Relaxed structures from a DFT study of an adlayer of Cp on Al/Cu-terminated η2-CuAl(001) (axes b < c < a)

They can include metastable forms and reference structures, such as a clean host or a free molecule. Learned potentials proposed many of the starting structures, and made any amorphous part.

A slab (Al72C30Cu66H30), relaxed in rev-vdW-DF2 with the first 96 atoms held:
198
Lattice="12.7364 0 0 -3.9308 11.6078 0 0 0 30" pbc="T T F"
Al 2.988 1.012 6
Al 9.356 1.012 6
Cu 0.957 2.48 6.026
Cu 7.325 2.48 6.026
Al 1.677 4.881 6
Al 8.045 4.881 6
Cu -0.354 6.35 6.026
Cu 6.015 6.35 6.026
Al 0.367 8.75 6
Al 6.735 8.75 6
Cu -1.664 10.219 6.026
Cu 4.704 10.219 6.026
Al 0.236 0.08 6.053
Al 6.604 0.08 6.053
Al -1.074 3.949 6.053
Al 5.294 3.949 6.053
Al -2.385 7.819 6.053
Al 3.984 7.819 6.053
Cu 3.058 3.192 7.314
Cu 9.426 3.192 7.314
Cu 1.748 7.061 7.314
Cu 8.116 7.061 7.314
Cu 0.438 10.931 7.314
Cu 6.806 10.931 7.314
Cu 5.284 1.789 7.399
Cu 11.652 1.789 7.399
Cu 3.973 5.659 7.399
Cu 10.341 5.659 7.399
Cu 2.663 9.528 7.399
Cu 9.031 9.528 7.399
Al 0.909 2.464 8.638
Al 7.277 2.464 8.638
Al -0.401 6.334 8.638
Al 5.967 6.334 8.638
Al -1.711 10.203 8.638
Al 4.657 10.203 8.638
Al 3.487 1.181 8.86
Al 9.855 1.181 8.86
Al 2.177 5.05 8.86
Al 8.545 5.05 8.86
Al 0.866 8.919 8.86
Al 7.235 8.919 8.86
Al 4.754 3.767 9.083
Al 11.123 3.767 9.083
Al 3.444 7.636 9.083
Al 9.812 7.636 9.083
Al 2.134 11.505 9.083
Al 8.502 11.505 9.083
Cu 1.69 0.572 10.321
Cu 8.059 0.572 10.321
Cu 0.38 4.442 10.321
Cu 6.748 4.442 10.321
Cu -0.93 8.311 10.321
Cu 5.438 8.311 10.321
Cu 2.605 3.039 10.406
Cu 8.974 3.039 10.406
Cu 1.295 6.908 10.406
Cu 7.663 6.908 10.406
Cu -0.015 10.777 10.406
Cu 6.353 10.777 10.406
Al 3.986 1.35 11.72
Al 10.354 1.35 11.72
Al 0.37 2.282 11.668
Al 6.738 2.282 11.668
Cu 4.707 3.75 11.694
Cu 11.075 3.75 11.694
Al 2.676 5.219 11.72
Al 9.044 5.219 11.72
Al -0.941 6.151 11.668
Al 5.427 6.151 11.668
Cu 3.397 7.62 11.694
Cu 9.765 7.62 11.694
Al 1.366 9.088 11.72
Al 7.734 9.088 11.72
Al -2.251 10.02 11.668
Al 4.117 10.02 11.668
Cu 2.086 11.489 11.694
Cu 8.455 11.489 11.694
Cu 1.75 0.593 12.982
Cu 8.119 0.593 12.982
Cu 0.44 4.462 12.982
Cu 6.808 4.462 12.982
Cu -0.87 8.331 12.982
Cu 5.498 8.331 12.982
Cu 2.666 3.059 13.067
Cu 9.034 3.059 13.067
Cu 1.355 6.928 13.067
Cu 7.723 6.928 13.067
Cu 0.045 10.798 13.067
Cu 6.413 10.798 13.067
Al 4.659 3.734 14.305
Al 11.028 3.734 14.305
Al 3.349 7.604 14.305
Al 9.717 7.604 14.305
Al 2.039 11.473 14.305
Al 8.407 11.473 14.305
Al 5.908 6.294 14.509
Al -1.806 10.201 14.517
Al 4.604 10.228 14.543
Al 0.866 2.443 14.594
Al 7.276 2.439 14.63
Al -0.42 6.313 14.565
Al 9.842 1.154 14.734
Al 8.48 5.058 14.721
Al 0.83 8.928 14.724
Al 7.24 8.915 14.705
Al 3.434 1.135 14.778
Al 2.131 5.031 14.762
Cu 5.441 1.816 16.036
Cu 4.128 5.745 16.038
Cu 10.464 5.716 15.986
Cu -1.356 8.179 16.032
Cu 5.066 8.193 15.986
Cu 2.842 9.556 16.031
Cu 11.832 1.804 16.119
Cu 1.231 0.445 16.191
Cu 7.567 0.4 16.233
Cu -0.074 4.274 16.169
Cu 6.277 4.268 16.17
Cu 9.234 9.622 16.158
Al 3.927 3.529 17.064
Al 10.335 3.503 17.116
Cu 9.69 1.1 17.202
Cu 8.383 5.028 17.203
Cu 1.971 5.209 17.246
Cu 0.811 8.654 17.193
Cu 7.151 8.853 17.172
Cu 3.355 1.138 17.299
Al 6.384 6.518 17.269
Al -1.211 10.305 17.293
Al 1.425 11.171 17.292
Al 9.238 7.406 17.39
Al 5.094 10.281 17.368
Al -0.336 6.427 17.48
Al 3.071 7.505 17.463
Al 7.663 2.621 17.596
Al 1.318 2.665 17.593
Al 7.816 11.257 17.582
H 6.141 1.639 18.99
H 0.277 0.725 19.166
H 1.334 5.407 19.273
C 6.833 2.347 19.465
C 9.846 7.146 19.481
C 3.85 7.697 19.501
C 12.168 0.144 19.572
H -0.121 3.138 19.554
H 5.431 4.107 19.562
C 4.061 9.122 19.624
H 3.277 9.866 19.636
C 4.135 0.439 19.701
C 0.964 3.191 19.68
C 1.696 4.46 19.689
C -1.508 6.699 19.652
C 5.154 7.095 19.725
C 0.703 9.796 19.744
C -0.704 9.941 19.734
C 1.276 11.099 19.69
C -1.003 11.327 19.721
H 1.941 0.144 19.812
H 4.235 1.512 19.838
H 10.667 1.835 19.809
H 7.944 5.975 19.835
C 9.029 5.993 19.762
H 9.519 8.152 19.764
C 5.419 9.37 19.829
H 5.335 6.031 19.867
H 2.947 7.226 19.913
H -0.67 7.355 19.885
C 6.089 8.111 19.912
H 1.248 8.863 19.875
H -1.427 9.149 19.88
H 2.301 11.365 19.942
C 9.854 4.893 20.027
C -1.545 5.341 20.017
H 5.868 10.342 20.031
C 6.216 3.533 20.051
H 7.145 7.991 20.139
C 11.132 0.945 20.233
H 9.504 3.895 20.287
H -0.679 4.761 20.309
H 8.347 0.936 20.398
H 9.355 9.966 20.421
C 7.736 1.833 20.494
C 8.573 10.71 20.544
C 2.768 4.342 20.568
C 1.594 2.394 20.709
H 3.507 5.111 20.784
H 1.213 1.446 21.08
C 2.698 3.07 21.201
C 6.759 3.747 21.295
C 10.847 0.385 21.456
C 7.705 2.691 21.568
C 7.771 10.85 21.651
H 3.39 2.705 21.959
H 6.526 4.571 21.971
H 10.097 0.736 22.164
H 8.303 2.608 22.475
H 7.766 10.201 22.526

A slab (Al72C30Cu66H30), relaxed in rev-vdW-DF2 with the first 96 atoms held:
198
Lattice="12.7364 0 0 -3.9308 11.6078 0 0 0 30" pbc="T T F"
Al 2.988 1.012 6
Al 9.356 1.012 6
Cu 0.957 2.48 6.026
Cu 7.325 2.48 6.026
Al 1.677 4.881 6
Al 8.045 4.881 6
Cu -0.354 6.35 6.026
Cu 6.015 6.35 6.026
Al 0.367 8.75 6
Al 6.735 8.75 6
Cu -1.664 10.219 6.026
Cu 4.704 10.219 6.026
Al 0.236 0.08 6.053
Al 6.604 0.08 6.053
Al -1.074 3.949 6.053
Al 5.294 3.949 6.053
Al -2.385 7.819 6.053
Al 3.984 7.819 6.053
Cu 3.058 3.192 7.314
Cu 9.426 3.192 7.314
Cu 1.748 7.061 7.314
Cu 8.116 7.061 7.314
Cu 0.438 10.931 7.314
Cu 6.806 10.931 7.314
Cu 5.284 1.789 7.399
Cu 11.652 1.789 7.399
Cu 3.973 5.659 7.399
Cu 10.341 5.659 7.399
Cu 2.663 9.528 7.399
Cu 9.031 9.528 7.399
Al 0.909 2.464 8.638
Al 7.277 2.464 8.638
Al -0.401 6.334 8.638
Al 5.967 6.334 8.638
Al -1.711 10.203 8.638
Al 4.657 10.203 8.638
Al 3.487 1.181 8.86
Al 9.855 1.181 8.86
Al 2.177 5.05 8.86
Al 8.545 5.05 8.86
Al 0.866 8.919 8.86
Al 7.235 8.919 8.86
Al 4.754 3.767 9.083
Al 11.123 3.767 9.083
Al 3.444 7.636 9.083
Al 9.812 7.636 9.083
Al 2.134 11.505 9.083
Al 8.502 11.505 9.083
Cu 1.69 0.572 10.321
Cu 8.059 0.572 10.321
Cu 0.38 4.442 10.321
Cu 6.748 4.442 10.321
Cu -0.93 8.311 10.321
Cu 5.438 8.311 10.321
Cu 2.605 3.039 10.406
Cu 8.974 3.039 10.406
Cu 1.295 6.908 10.406
Cu 7.663 6.908 10.406
Cu -0.015 10.777 10.406
Cu 6.353 10.777 10.406
Al 3.986 1.35 11.72
Al 10.354 1.35 11.72
Al 0.37 2.282 11.668
Al 6.738 2.282 11.668
Cu 4.707 3.75 11.694
Cu 11.075 3.75 11.694
Al 2.676 5.219 11.72
Al 9.044 5.219 11.72
Al -0.941 6.151 11.668
Al 5.427 6.151 11.668
Cu 3.397 7.62 11.694
Cu 9.765 7.62 11.694
Al 1.366 9.088 11.72
Al 7.734 9.088 11.72
Al -2.251 10.02 11.668
Al 4.117 10.02 11.668
Cu 2.086 11.489 11.694
Cu 8.455 11.489 11.694
Cu 1.75 0.593 12.982
Cu 8.119 0.593 12.982
Cu 0.44 4.462 12.982
Cu 6.808 4.462 12.982
Cu -0.87 8.331 12.982
Cu 5.498 8.331 12.982
Cu 2.666 3.059 13.067
Cu 9.034 3.059 13.067
Cu 1.355 6.928 13.067
Cu 7.723 6.928 13.067
Cu 0.045 10.798 13.067
Cu 6.413 10.798 13.067
Al 4.659 3.734 14.305
Al 11.028 3.734 14.305
Al 3.349 7.604 14.305
Al 9.717 7.604 14.305
Al 2.039 11.473 14.305
Al 8.407 11.473 14.305
Al 5.937 6.298 14.542
Al -1.802 10.187 14.507
Al 4.579 10.21 14.529
Al 0.889 2.451 14.615
Al 7.261 2.453 14.636
Al -0.404 6.314 14.583
Al 2.153 5.028 14.703
Al 8.508 5.045 14.692
Al 0.823 8.945 14.746
Al 7.221 8.93 14.696
Al 3.451 1.116 14.779
Al 9.833 1.138 14.753
Cu 4.122 5.745 16.01
Cu 10.475 5.729 15.989
Cu 5.046 8.172 16.013
Cu 5.448 1.787 16.085
Cu 11.836 1.805 16.121
Cu -1.36 8.153 16.067
Cu 2.825 9.591 16.069
Cu 9.214 9.599 16.095
Cu 7.581 0.435 16.213
Cu 1.239 0.454 16.163
Cu -0.077 4.258 16.165
Cu 6.255 4.274 16.188
Al 3.917 3.517 17.055
Al 10.34 3.529 17.133
Cu 9.712 1.132 17.229
Cu 8.366 5.045 17.152
Cu 1.969 5.204 17.15
Cu 0.786 8.689 17.223
Cu 7.127 8.848 17.156
Al -1.167 10.349 17.181
Cu 3.346 1.139 17.299
Al 9.173 7.402 17.338
Al 5.136 10.333 17.258
Al 6.32 6.499 17.394
Al -0.268 6.385 17.52
Al 3.005 7.504 17.454
Al 1.478 11.178 17.527
Al 7.869 11.231 17.547
Al 7.653 2.66 17.619
Al 1.33 2.683 17.664
H 0.536 0.59 19.093
H 6.244 1.687 19.179
H 4.523 5.334 19.313
H 1.615 5.335 19.38
H -1.527 8.437 19.406
C 4.762 6.383 19.455
C -1.902 7.424 19.507
C 3.776 7.435 19.492
C 8.52 11.571 19.472
C 7.032 2.343 19.562
H -0.093 3.243 19.615
C -1.076 6.255 19.589
C 9.486 7.041 19.599
C 1.648 11.066 19.631
C 0.995 3.165 19.718
C 6.019 6.931 19.734
C 10.758 5.15 19.845
C 9.457 5.615 19.828
H 8.669 7.741 19.788
H 2.692 11.373 19.762
H 10.873 1.522 19.949
C 1.794 4.385 19.888
H 6.916 6.346 19.934
H 2.785 7.194 19.896
C 4.497 8.633 19.889
H 1.884 8.841 19.942
H 8.709 0.868 19.982
H 8.573 5.008 20.02
H -0.066 6.294 20.009
C 5.842 8.337 19.995
C 1.259 9.718 20.026
H -2.964 9.78 20.04
C 4.498 0.315 20.112
H 4.47 1.401 20.068
H 11.046 4.131 20.093
H 4.043 9.598 20.11
C 11.385 0.607 20.241
H 5.69 4.046 20.197
C 8.153 1.751 20.294
H 6.631 9.04 20.251
C 8.94 10.432 20.283
C 6.576 3.451 20.394
C 1.517 2.249 20.728
C 0.037 9.776 20.675
C -0.404 11.128 20.7
C 2.765 4.154 20.845
H 1.084 1.286 20.969
H -0.477 8.937 21.14
H -1.337 11.474 21.132
H 3.511 4.866 21.193
C 8.396 2.513 21.414
C 2.586 2.835 21.367
C 8.152 10.374 21.409
C 7.212 11.467 21.37
C 7.4 3.551 21.49
H 10.373 0.052 22.118
H 9.201 2.361 22.133
H 3.189 2.384 22.154
H 8.211 9.623 22.197
H 7.323 4.292 22.286

A slab (Al72C30Cu66H30), relaxed in rev-vdW-DF2 with the first 96 atoms held:
198
Lattice="12.7364 0 0 -3.9308 11.6078 0 0 0 30" pbc="T T F"
Al 2.988 1.012 6
Al 9.356 1.012 6
Cu 0.957 2.48 6.026
Cu 7.325 2.48 6.026
Al 1.677 4.881 6
Al 8.045 4.881 6
Cu -0.354 6.35 6.026
Cu 6.015 6.35 6.026
Al 0.367 8.75 6
Al 6.735 8.75 6
Cu -1.664 10.219 6.026
Cu 4.704 10.219 6.026
Al 0.236 0.08 6.053
Al 6.604 0.08 6.053
Al -1.074 3.949 6.053
Al 5.294 3.949 6.053
Al -2.385 7.819 6.053
Al 3.984 7.819 6.053
Cu 3.058 3.192 7.314
Cu 9.426 3.192 7.314
Cu 1.748 7.061 7.314
Cu 8.116 7.061 7.314
Cu 0.438 10.931 7.314
Cu 6.806 10.931 7.314
Cu 5.284 1.789 7.399
Cu 11.652 1.789 7.399
Cu 3.973 5.659 7.399
Cu 10.341 5.659 7.399
Cu 2.663 9.528 7.399
Cu 9.031 9.528 7.399
Al 0.909 2.464 8.638
Al 7.277 2.464 8.638
Al -0.401 6.334 8.638
Al 5.967 6.334 8.638
Al -1.711 10.203 8.638
Al 4.657 10.203 8.638
Al 3.487 1.181 8.86
Al 9.855 1.181 8.86
Al 2.177 5.05 8.86
Al 8.545 5.05 8.86
Al 0.866 8.919 8.86
Al 7.235 8.919 8.86
Al 4.754 3.767 9.083
Al 11.123 3.767 9.083
Al 3.444 7.636 9.083
Al 9.812 7.636 9.083
Al 2.134 11.505 9.083
Al 8.502 11.505 9.083
Cu 1.69 0.572 10.321
Cu 8.059 0.572 10.321
Cu 0.38 4.442 10.321
Cu 6.748 4.442 10.321
Cu -0.93 8.311 10.321
Cu 5.438 8.311 10.321
Cu 2.605 3.039 10.406
Cu 8.974 3.039 10.406
Cu 1.295 6.908 10.406
Cu 7.663 6.908 10.406
Cu -0.015 10.777 10.406
Cu 6.353 10.777 10.406
Al 3.986 1.35 11.72
Al 10.354 1.35 11.72
Al 0.37 2.282 11.668
Al 6.738 2.282 11.668
Cu 4.707 3.75 11.694
Cu 11.075 3.75 11.694
Al 2.676 5.219 11.72
Al 9.044 5.219 11.72
Al -0.941 6.151 11.668
Al 5.427 6.151 11.668
Cu 3.397 7.62 11.694
Cu 9.765 7.62 11.694
Al 1.366 9.088 11.72
Al 7.734 9.088 11.72
Al -2.251 10.02 11.668
Al 4.117 10.02 11.668
Cu 2.086 11.489 11.694
Cu 8.455 11.489 11.694
Cu 1.75 0.593 12.982
Cu 8.119 0.593 12.982
Cu 0.44 4.462 12.982
Cu 6.808 4.462 12.982
Cu -0.87 8.331 12.982
Cu 5.498 8.331 12.982
Cu 2.666 3.059 13.067
Cu 9.034 3.059 13.067
Cu 1.355 6.928 13.067
Cu 7.723 6.928 13.067
Cu 0.045 10.798 13.067
Cu 6.413 10.798 13.067
Al 4.659 3.734 14.305
Al 11.028 3.734 14.305
Al 3.349 7.604 14.305
Al 9.717 7.604 14.305
Al 2.039 11.473 14.305
Al 8.407 11.473 14.305
Al 5.91 6.294 14.51
Al -1.805 10.201 14.517
Al 4.602 10.227 14.541
Al 0.866 2.443 14.592
Al 7.276 2.44 14.63
Al -0.422 6.313 14.563
Al 9.842 1.153 14.735
Al 8.48 5.057 14.722
Al 0.829 8.928 14.727
Al 7.239 8.916 14.705
Al 3.435 1.135 14.776
Al 2.13 5.031 14.765
Cu 5.442 1.816 16.036
Cu 4.128 5.742 16.036
Cu 10.464 5.717 15.985
Cu -1.355 8.18 16.032
Cu 5.067 8.193 15.985
Cu 2.843 9.555 16.033
Cu 11.832 1.805 16.119
Cu 1.231 0.445 16.19
Cu 7.568 0.4 16.232
Cu -0.074 4.275 16.167
Cu 6.277 4.269 16.171
Cu 9.235 9.622 16.157
Al 3.93 3.527 17.067
Al 10.333 3.505 17.115
Cu 9.69 1.103 17.203
Cu 8.381 5.031 17.205
Cu 0.812 8.654 17.199
Cu 7.152 8.852 17.171
Cu 3.356 1.137 17.295
Cu 1.973 5.202 17.251
Al 6.377 6.519 17.278
Al -1.212 10.306 17.293
Al 1.425 11.171 17.29
Al 9.237 7.407 17.389
Al 5.099 10.284 17.362
Al -0.334 6.426 17.477
Al 3.071 7.5 17.458
Al 7.661 2.621 17.596
Al 1.319 2.662 17.587
Al 7.818 11.259 17.582
H 6.141 1.631 18.987
H 0.279 0.725 19.169
H 1.316 5.405 19.277
C 6.827 2.344 19.464
H 5.415 4.097 19.548
C 9.848 7.142 19.482
C 3.873 7.655 19.502
C 12.169 0.144 19.573
H -0.117 3.123 19.553
C 4.048 9.081 19.634
C 4.14 0.419 19.706
C 0.967 3.186 19.678
C 1.692 4.458 19.681
C -1.511 6.679 19.651
C 5.194 7.083 19.706
C 0.707 9.777 19.74
H 3.246 9.805 19.652
C -0.7 9.922 19.733
C 1.28 11.08 19.69
C -0.999 11.307 19.724
H 1.944 0.124 19.814
H 4.239 1.493 19.842
H 10.665 1.834 19.808
H 7.934 5.992 19.833
C 9.019 5.997 19.758
H 9.532 8.151 19.765
C 5.403 9.365 19.822
H 5.4 6.024 19.857
H 2.983 7.153 19.899
H -0.667 7.325 19.89
C 6.104 8.123 19.894
H 1.25 8.842 19.872
H -1.423 9.129 19.874
H 2.307 11.344 19.937
C 6.2 3.528 20.044
C 9.832 4.886 20.017
C -1.563 5.32 20.008
H 5.829 10.346 20.029
H 7.164 8.03 20.114
C 11.128 0.943 20.231
H 9.469 3.892 20.273
H -0.703 4.729 20.296
H 8.339 0.941 20.411
H 9.351 9.963 20.421
C 7.724 1.835 20.5
C 8.568 10.706 20.542
C 2.772 4.344 20.552
C 1.608 2.39 20.699
H 3.509 5.115 20.764
H 1.235 1.44 21.072
C 2.714 3.071 21.183
C 6.734 3.747 21.291
C 10.836 0.378 21.45
C 7.682 2.696 21.572
C 7.759 10.842 21.645
H 3.414 2.708 21.934
H 6.493 4.572 21.963
H 10.083 0.726 22.155
H 8.274 2.618 22.484
H 7.748 10.188 22.516

A slab (Al72C30Cu66H30), relaxed in rev-vdW-DF2 with the first 96 atoms held:
198
Lattice="12.7364 0 0 -3.9308 11.6078 0 0 0 30" pbc="T T F"
Al 2.988 1.012 6
Al 9.356 1.012 6
Cu 0.957 2.48 6.026
Cu 7.325 2.48 6.026
Al 1.677 4.881 6
Al 8.045 4.881 6
Cu -0.354 6.35 6.026
Cu 6.015 6.35 6.026
Al 0.367 8.75 6
Al 6.735 8.75 6
Cu -1.664 10.219 6.026
Cu 4.704 10.219 6.026
Al 0.236 0.08 6.053
Al 6.604 0.08 6.053
Al -1.074 3.949 6.053
Al 5.294 3.949 6.053
Al -2.385 7.819 6.053
Al 3.984 7.819 6.053
Cu 3.058 3.192 7.314
Cu 9.426 3.192 7.314
Cu 1.748 7.061 7.314
Cu 8.116 7.061 7.314
Cu 0.438 10.931 7.314
Cu 6.806 10.931 7.314
Cu 5.284 1.789 7.399
Cu 11.652 1.789 7.399
Cu 3.973 5.659 7.399
Cu 10.341 5.659 7.399
Cu 2.663 9.528 7.399
Cu 9.031 9.528 7.399
Al 0.909 2.464 8.638
Al 7.277 2.464 8.638
Al -0.401 6.334 8.638
Al 5.967 6.334 8.638
Al -1.711 10.203 8.638
Al 4.657 10.203 8.638
Al 3.487 1.181 8.86
Al 9.855 1.181 8.86
Al 2.177 5.05 8.86
Al 8.545 5.05 8.86
Al 0.866 8.919 8.86
Al 7.235 8.919 8.86
Al 4.754 3.767 9.083
Al 11.123 3.767 9.083
Al 3.444 7.636 9.083
Al 9.812 7.636 9.083
Al 2.134 11.505 9.083
Al 8.502 11.505 9.083
Cu 1.69 0.572 10.321
Cu 8.059 0.572 10.321
Cu 0.38 4.442 10.321
Cu 6.748 4.442 10.321
Cu -0.93 8.311 10.321
Cu 5.438 8.311 10.321
Cu 2.605 3.039 10.406
Cu 8.974 3.039 10.406
Cu 1.295 6.908 10.406
Cu 7.663 6.908 10.406
Cu -0.015 10.777 10.406
Cu 6.353 10.777 10.406
Al 3.986 1.35 11.72
Al 10.354 1.35 11.72
Al 0.37 2.282 11.668
Al 6.738 2.282 11.668
Cu 4.707 3.75 11.694
Cu 11.075 3.75 11.694
Al 2.676 5.219 11.72
Al 9.044 5.219 11.72
Al -0.941 6.151 11.668
Al 5.427 6.151 11.668
Cu 3.397 7.62 11.694
Cu 9.765 7.62 11.694
Al 1.366 9.088 11.72
Al 7.734 9.088 11.72
Al -2.251 10.02 11.668
Al 4.117 10.02 11.668
Cu 2.086 11.489 11.694
Cu 8.455 11.489 11.694
Cu 1.75 0.593 12.982
Cu 8.119 0.593 12.982
Cu 0.44 4.462 12.982
Cu 6.808 4.462 12.982
Cu -0.87 8.331 12.982
Cu 5.498 8.331 12.982
Cu 2.666 3.059 13.067
Cu 9.034 3.059 13.067
Cu 1.355 6.928 13.067
Cu 7.723 6.928 13.067
Cu 0.045 10.798 13.067
Cu 6.413 10.798 13.067
Al 4.659 3.734 14.305
Al 11.028 3.734 14.305
Al 3.349 7.604 14.305
Al 9.717 7.604 14.305
Al 2.039 11.473 14.305
Al 8.407 11.473 14.305
Al 5.941 6.294 14.544
Al -1.806 10.187 14.519
Al 4.592 10.214 14.524
Al 0.872 2.452 14.607
Al 7.265 2.462 14.629
Al -0.422 6.315 14.579
Al 9.834 1.149 14.741
Al 2.135 5.029 14.731
Al 8.507 5.051 14.68
Al 7.24 8.927 14.715
Al 3.438 1.139 14.76
Al 0.819 8.92 14.762
Cu 4.114 5.742 16.011
Cu 10.459 5.726 15.989
Cu 5.078 8.177 15.991
Cu 2.846 9.563 16.038
Cu 5.435 1.832 16.051
Cu 11.822 1.814 16.121
Cu -1.363 8.165 16.087
Cu 1.223 0.448 16.174
Cu 7.566 0.413 16.204
Cu -0.097 4.29 16.172
Cu 6.232 4.275 16.181
Cu 9.241 9.6 16.167
Al 10.236 3.485 17.038
Al 3.906 3.543 17.085
Cu 8.32 5.041 17.124
Cu 9.683 1.09 17.207
Cu 1.955 5.217 17.195
Cu 7.175 8.806 17.189
Cu 3.324 1.17 17.265
Cu 0.808 8.718 17.255
Al -1.211 10.342 17.278
Al 5.123 10.291 17.292
Al 1.431 11.218 17.281
Al 6.303 6.493 17.4
Al 3.053 7.497 17.431
Al -0.296 6.455 17.549
Al 9.278 7.38 17.504
Al 7.815 11.248 17.546
Al 7.584 2.612 17.597
Al 1.279 2.685 17.622
H 0.463 0.542 19.066
H -1.21 4.995 19.15
H 1.482 5.413 19.305
H 9.169 5.864 19.288
H 6.397 1.44 19.468
C -1.363 6.024 19.502
C 5.214 6.813 19.539
C 3.916 7.478 19.478
C 8.412 11.604 19.496
C 7.05 2.297 19.6
C 9.99 6.548 19.558
C 0.851 9.598 19.593
C 1.418 10.915 19.617
C 0.95 3.241 19.712
H -0.143 3.295 19.665
C 1.772 4.447 19.729
H 5.351 5.741 19.656
H 1.392 8.664 19.727
C -0.556 9.738 19.673
C 4.279 0.235 19.754
H 5.516 3.904 19.839
C 6.184 7.79 19.829
H -1.262 8.919 19.757
C 4.178 8.86 19.766
C -0.859 11.118 19.776
H 2.463 11.154 19.807
H 4.368 1.31 19.89
H 3.019 6.975 19.858
C 5.55 9.058 19.921
H 3.42 9.62 19.902
H -1.842 11.536 19.942
H 11.044 1.768 20.029
C 6.536 3.577 20.032
H 7.245 7.607 19.98
H 9.398 9.634 20.007
H 9.005 1.298 20.102
C 8.378 2.183 20.172
H 6.041 9.998 20.159
C 11.431 0.793 20.314
C 8.73 10.434 20.313
C 2.882 4.218 20.534
C 1.589 2.342 20.652
C 7.534 4.238 20.728
H 3.676 4.929 20.749
C -0.719 6.472 20.694
C 8.678 3.377 20.809
C 9.893 7.277 20.777
H 1.169 1.4 20.993
H 0.303 6.232 20.986
C 2.762 2.919 21.107
H 7.466 5.236 21.16
H 8.995 7.763 21.155
H 9.621 3.628 21.297
C -1.607 7.261 21.437
C 11.189 0.125 21.491
C 8.03 10.514 21.493
H 3.464 2.474 21.81
H 10.527 0.455 22.292
H 8.023 9.771 22.292
H -1.373 7.783 22.363
